amorphous In2O3, In atom (bonded to 5 O at 2.09 to 2.26 Å), undefected host, quenched structure no. 4
functional: LAK on r²SCAN geometries
remark: such values missed their lab check, which had only other elements; a learned potential made the glass
¹¹⁵In quadrupolar coupling constant C_Q: 150 MHz

low-density amorphous structure of InGaZnO4 at 4.75 grams per cubic centimetre, In atom (bonded to 5 O at 2.10 to 2.21 Å), undefected host, quenched structure no. 4
functional: r²SCAN with semicore states
remark: such values missed their lab check, which had only other elements; a learned potential made the glass
¹¹⁵In quadrupolar coupling constant C_Q: -211 MHz

amorphous In-Ga-Zn oxide (In:Ga:Zn = 2:1:1), In atom (bonded to 5 O at 2.08 to 2.25 Å), defect-free, quenched sample 6
functional: LAK on r²SCAN geometries
remark: such values missed their lab check, which had only other elements; a learned potential made the glass
¹¹⁵In quadrupolar coupling constant C_Q: -166 MHz

amorphous multicomponent oxide with In, Ga and Zn cations in a mole ratio of 4:1:1, In atom (bonded to 6 O; 3.96 Å from the defect) at interstitial H (charge -1; as a hydroxyl; nearest metals In at 2.5 Å, Zn at 2.6 Å, In at 2.7 Å, In at 2.7 Å and In at 3.0 Å)
functional: r²SCAN
remark: such values missed their lab check, which had only other elements; a learned potential made the glass; it may ionize in a larger cell; metals trap two of the electrons, and in HSE06 such forms are almost never as stable as charge +1; the sign means little, as η is near 1
¹¹⁵In quadrupolar coupling constant C_Q: 140 MHz
EFG tensor asymmetry: 0.96

amorphous indium-gallium oxide (3:1 In:Ga), In atom (bonded to 5 O; to 6 O without the defect; 3.22 Å from the defect) at interstitial H (charge -1; as H on metal; nearest metals In at 1.8 Å, In at 1.9 Å, Ga at 3.1 Å, In at 3.2 Å and In at 3.4 Å)
functional: r²SCAN
remark: such values missed their lab check, which had only other elements; a learned potential made the glass; usually not the lowest form at this charge; includes a lasting rearrangement of the glass; the sign means little, as η is near 1
¹¹⁵In quadrupolar coupling constant C_Q: -167 MHz
EFG tensor asymmetry: 0.99

amorphous In-Ga-Zn oxide (In:Ga:Zn = 10:1:1), In atom (bonded to 6 O at 2.09 to 2.41 Å), defect-free, quenched sample 2
functional: r²SCAN
remark: such values missed their lab check, which had only other elements; a learned potential made the glass
¹¹⁵In quadrupolar coupling constant C_Q: 205 MHz
EFG tensor asymmetry: 0.58

amorphous multicomponent oxide with In, Ga and Zn cations in a mole ratio of 5:1:3, In atom (bonded to 6 O; 3.91 Å from the defect) at an O vacancy (charge 0; the missing O was bonded to 2 In and 1 Zn; nearest metals In at 1.4 Å, In at 2.1 Å, Zn at 2.2 Å, In at 3.2 Å and Zn at 3.3 Å)
functional: HSE06 on r²SCAN geometries
remark: such values missed their lab check, which had only other elements; a learned potential made the glass
¹¹⁵In quadrupolar coupling constant C_Q: 193 MHz

amorphous multicomponent oxide with In, Ga and Zn cations in a mole ratio of 1:1:2, In atom (bonded to 4 O; 3.82 Å from the defect) at an O vacancy (charge +2; the missing O was bonded to 2 Ga and 1 Zn; nearest metals Ga at 2.1 Å, Zn at 2.4 Å, Zn at 3.1 Å, Ga at 3.2 Å and Zn at 3.5 Å)
functional: r²SCAN
remark: such values missed their lab check, which had only other elements; a learned potential made the glass
¹¹⁵In quadrupolar coupling constant C_Q: -141 MHz
EFG tensor asymmetry: 0.73

amorphous indium-zinc oxide (2:1 In:Zn), In atom (bonded to 5 O; 3.29 Å from the defect) at interstitial H (charge -1; as a hydroxyl; nearest metals Zn at 2.5 Å, Zn at 2.6 Å, In at 2.6 Å, In at 2.6 Å and In at 2.8 Å)
functional: HSE06 on r²SCAN geometries
remark: such values missed their lab check, which had only other elements; a learned potential made the glass; it may ionize in a larger cell; metals trap two of the electrons, and in HSE06 such forms are almost never as stable as charge +1; includes a lasting rearrangement of the glass
¹¹⁵In quadrupolar coupling constant C_Q: 94 MHz

amorphous multicomponent oxide with In, Ga and Zn cations in a mole ratio of 1:4:1, In atom (with a share of the trapped electrons; neighbours O at 2.11, 2.14, 2.15, 2.31 and 2.51 Å; nearest metal In at 2.92 Å; 2.91 Å from the defect) at interstitial H (charge -1; as a hydroxyl; nearest metals Ga at 2.4 Å, Zn at 2.6 Å, In at 2.8 Å, In at 2.9 Å and Ga at 3.2 Å)
functional: r²SCAN
remark: such values missed their lab check, which had only other elements; a learned potential made the glass; metals trap two of the electrons, and in HSE06 such forms are almost never as stable as charge +1
¹¹⁵In quadrupolar coupling constant C_Q: 314 MHz
EFG tensor asymmetry: 0.26

amorphous indium-gallium oxide (1:1 In:Ga), In atom (with a share of the trapped electrons; neighbours O at 2.10, 2.10 and 2.20 Å; nearest metal Ga at 2.60 Å; 2.92 Å from the defect) at interstitial H (charge -1; as a hydroxyl; nearest metals Ga at 2.5 Å, In at 2.6 Å, In at 2.8 Å, In at 2.9 Å and In at 3.0 Å)
functional: r²SCAN
remark: such values missed their lab check, which had only other elements; a learned potential made the glass; metals trap two of the electrons, and in HSE06 such forms are almost never as stable as charge +1; includes a lasting rearrangement of the glass
¹¹⁵In quadrupolar coupling constant C_Q: 312 MHz
EFG tensor asymmetry: 0.58

amorphous indium-zinc oxide (1:1 In:Zn), In atom (bonded to 5 O; to 6 O without the defect; 2.58 Å from the defect) at interstitial H (charge -1; as a hydroxyl; nearest metals In at 2.6 Å, Zn at 2.6 Å, In at 2.6 Å, Zn at 2.7 Å and In at 2.9 Å)
functional: HSE06 on r²SCAN geometries
remark: such values missed their lab check, which had only other elements; a learned potential made the glass; it may ionize in a larger cell; metals trap two of the electrons, and in HSE06 such forms are almost never as stable as charge +1
¹¹⁵In quadrupolar coupling constant C_Q: -163 MHz

amorphous multicomponent oxide with In, Ga and Zn cations in a mole ratio of 3:1:1, In atom (bonded to 5 O; to 6 O without the defect; 2.65 Å from the defect) at an O vacancy (charge +2; the missing O was bonded to 4 In; nearest metals In at 2.4 Å, Ga at 2.4 Å, In at 2.6 Å, In at 2.7 Å and In at 2.7 Å)
functional: r²SCAN
remark: such values missed their lab check, which had only other elements; a learned potential made the glass; the structure isn't a minimum in HSE06
¹¹⁵In quadrupolar coupling constant C_Q: 204 MHz
EFG tensor asymmetry: 0.46

amorphous multicomponent oxide with In, Ga and Zn cations in a mole ratio of 2:2:1, In atom (bonded to 5 O at 2.02 to 2.29 Å), undefected host, quenched structure no. 1
functional: LAK on r²SCAN geometries
remark: such values missed their lab check, which had only other elements; a learned potential made the glass
¹¹⁵In quadrupolar coupling constant C_Q: -189 MHz

amorphous In-Ga-Zn oxide (In:Ga:Zn = 3:1:2), In atom (bonded to 6 O at 2.12 to 2.26 Å), defect-free, quenched sample 2
functional: r²SCAN with semicore states
remark: such values missed their lab check, which had only other elements; a learned potential made the glass
¹¹⁵In quadrupolar coupling constant C_Q: 129 MHz

amorphous In-Zn oxide (In:Zn = 1:2), In atom (bonded to 6 O; 3.72 Å from the defect) at interstitial H (charge +1; as a hydroxyl; nearest metals Zn at 2.3 Å, In at 2.6 Å, In at 2.8 Å, In at 2.9 Å and Zn at 3.2 Å)
functional: LAK on r²SCAN geometries
remark: such values missed their lab check, which had only other elements; a learned potential made the glass
¹¹⁵In quadrupolar coupling constant C_Q: 316 MHz